Computed values

Cd5S2Se3 (Imm2); PET-MAD-S 1.6 (machine-learned potential); wavenumber of the lowest-lying optical phonon at the Brillouin zone centre (negative if imaginary): 33.20 cm⁻¹
AgGeSeS2 (#12), +3% biaxial strain in the (001) plane, other dimensions held; rVV10; wavenumber of the lowest-lying optical phonon at the Brillouin zone centre (negative if imaginary): 28.88 cm⁻¹
ordered Ni4Sn0.5Ge0.5 (#12), on the lattice of Pd8SnGe; r2SCAN; wavenumber of the lowest-lying optical phonon at the Brillouin zone centre (negative if imaginary): 38.35 cm⁻¹
AuBiIn (#216); PET-OMat-S (machine-learned potential); wavenumber of the lowest-lying optical phonon at the Brillouin zone centre (negative if imaginary): 77.72 cm⁻¹
ZrTe (P-6m2), +1.5% uniaxial strain along [11-20], other dimensions held; WC; wavenumber of the lowest-lying optical phonon at the Brillouin zone centre (negative if imaginary): 198.5 cm⁻¹
In4GaAlP6 (#156); GFN1-xTB (tight binding); wavenumber of the lowest-lying optical phonon at the Brillouin zone centre (negative if imaginary): 32.51 cm⁻¹
Mg2Al2S2Se3 (P-3m1); rVV10; wavenumber of the lowest-lying optical phonon at the Brillouin zone centre (negative if imaginary): 38.49 cm⁻¹
LaGaSe2 (#4); HSE06; wavenumber of the lowest-lying optical phonon at the Brillouin zone centre (negative if imaginary): 49.14 cm⁻¹
AgPdIn2Bi2 (#22); PET-MAD-S 1.6 (machine-learned potential); wavenumber of the lowest-lying optical phonon at the Brillouin zone centre (negative if imaginary): 43.95 cm⁻¹
AlLa2Y (#123); PBEsol; wavenumber of the lowest-lying optical phonon at the Brillouin zone centre (negative if imaginary): -27.78 cm⁻¹
Ra2LaBiO6 (C2/m); PBEsol; wavenumber of the lowest-lying optical phonon at the Brillouin zone centre (negative if imaginary): 47.82 cm⁻¹; ε∞ (isotropic average): 5.038; direction-averaged n(0): 2.245
TiZnSi (#63); PET-OMAD-S (machine-learned potential); wavenumber of the lowest-lying optical phonon at the Brillouin zone centre (negative if imaginary): 105.6 cm⁻¹